tetragonal Zr₂GeSiO₈ [I-4, No. 82]
functional: SevenNet-0 (machine-learned potential)
atomic volume: 10.5 Å³ per atom

tetragonal Ti₄Ni [I4/m, No. 87]
functional: SevenNet-0 (machine-learned potential)
remark: without LO-TO splitting
ω_max(Γ): 200 1/cm

monoclinic K₂PbHfSe₄ [P2/m, No. 10]
functional: PBEsol
remark: doubtful
relative permittivity εr (electronic contribution, averaged over directions): 8.219
isotropically averaged refractive index n(λ → ∞): 2.867

NiCu9 [Cm], -3% uniaxial strain along [001], other dimensions held
functional: r²SCAN
mean nearest-neighbour distance: 2.466 Å
shortest Cu–X distance (X in the first shell): 2.458 Å
distance from Cu to its farthest first-shell neighbor: 2.571 Å

orthorhombic Sc₄GeTe₃ [Cmmm, No. 65], Immm ordered phase, 42% dissimilar pairs
functional: r2SCAN-L
average DOS within approximately ±0.4 eV of the Fermi level: 0.533 states/eV per atom

Sr3Bi2O8 [R-3m]
functional: HSE06
ΔHf: -1.74 eV atom⁻¹

cubic NbCr₃C₄ [Pm-3m, No. 221], -2% (001) biaxial strain
functional: r²SCAN
average DOS within approximately ±0.2 eV of the Fermi level: 0.539 states/eV per atom
DOS spin polarization near EF: 75.57 %
maximum site-projected spin moment: 2.083 μB

rhombohedral Pd₂SiGe₂ [R3m, No. 160]
functional: r²SCAN
average DOS within approximately ±0.2 eV of the Fermi level: 0.310 states/eV per atom

triclinic Mg₃Zn₃S₅Se [P1, No. 1]
functional: PBEsol
calculated minimum direct band gap: 2.510 eV

tetragonal Mg₂GeO₄ [I4/mmm, No. 139]
functional: MS0
me*: 0.30 m0

CsMoSO6 [P312]
functional: r²SCAN
ΔHf: -1.58 eV atom⁻¹

tetragonal BiO₂ [P4₂/mnm, No. 136], starting space group Imma
functional: optB88-vdW
average DOS within approximately ±0.4 eV of the Fermi level: 0.385 states/eV per atom
energy relative to the rutile phase: -0.35 meV atom⁻¹